Simulation summary

We ran PET-OMAD-S (machine-learned potential) on In4NAs3 (No. 25) and found that its mean atomic volume is 24.5 Å³/atom. When CaCdZn2Se4 (Pmm2) is calculated with PET-OMat-S (machine-learned potential) (remark: without LO-TO splitting), the highest optical phonon frequency at Γ is 259 cm^-1. In experiments on InSe (phase not stated), the band gap is 1.2 eV. When InSe (indium monoselenide) (No. 12) is calculated with MS-B86bl, the calculated band gap is 0.64 eV. When K3SbSe3 (No. 160) (on the lattice of K3SbTe3) is calculated with MS2, the calculated minimum direct energy gap is 2.481 eV. When HgAg2GeSe3Te (No. 8) is calculated with DFT-PBEsol, the formation energy from the elements is -0.14 eV/atom. When Ag3NaBr3I (No. 123) is calculated with SG4, the formation energy from the elements is -0.58 eV/atom. When InZnTiHf (No. 99) is calculated with DFT-PBEsol, the mean atomic volume is 17.9 Å³/atom. When V2HfC3 (No. 164) is calculated with WC, the electronic density of states near the Fermi level (within about 0.2 eV) is 0.392 states/eV per atom.